| Compound | Case | Method | Remark | Bader charge of O (ground state) [e] | Bader charge of O (with the core hole, counting its charge) [e] | Adsorbate's gain of Bader electrons with the core hole (which overstates the charge transfer) |
|---|---|---|---|---|---|---|
| SiO2 (amorphous, dried, strained and exposed Si, free OH: 1.4/nm²) | O atom (in C4H10O3P; bonded to H and P) of reacted BuPO3H2 (split into C4H10O3P (on Si) and H (on O)), coverage 0.69 per nm² | r2SCAN on r2SCAN+rVV10 geometries | one small patch, and a learned potential made the glass; the surface is metastable, as it has a lower form; other products may be lower | -1.44 | -0.85 | 0.07 |